Computed values

## bixbyite In₂O₃ (space group #206), Sr on the In site (Sr_In) (site 2 of 2), 1 in every 16 substituted
r2SCAN results
energy of substitution: 0.23 eV

## AlBiS₂ (space group #13), (110) surface plane, 9.6 Å thick
r2SCAN results
ionisation energy: 5.39 eV

## PtTe (space group #166), Sn on the Pt site (Sn_Pt), 1 in every 14 substituted
r2SCAN+D3(BJ) results
a-axis lattice constant: 3.992 angstrom
lattice constant c: 20.11 angstrom
mean dopant-site bond length (CN = 6): 2.827 angstrom
change in cell volume per atom: 1.416 %

## Rh₆SnSb (space group #225), neutral Rh vacancy (V_Rh), 32 atoms per supercell
r2SCAN results
mean radial displacement of the defect's first coordination shell (positive outward): -0.011 angstrom
maximum host-atom displacement Δr_max: 0.065 angstrom

## PdAgZnIn (space group #216), (110) surface plane, 6.8 Å thick
r2SCAN results
mean distance to the closest neighbouring atom: 2.721 angstrom
distance between the top and bottom atomic planes of the slab: 5.121 angstrom
closest atom–atom distance: 2.623 angstrom

## Au₃In₃Sb (space group #148), Cd on the In site (Cd_In), 1 in every 12 substituted
SevenNet-0 (machine-learned potential) results
energy of substitution: -0.05 eV

## Co₂TlSe₂ (space group #139), (101) surface plane, 10.9 Å thick
HSE06 results
remark: doubtful: it includes the strain energy of another functional's geometry
surface energy per unit area: 0.67 J m⁻²

## Sc₄RuZnGa₂ (space group #166), (101̄0) surface plane, 4.0 Å thick
r2SCAN results
surface energy per unit area: 1.59 J m⁻²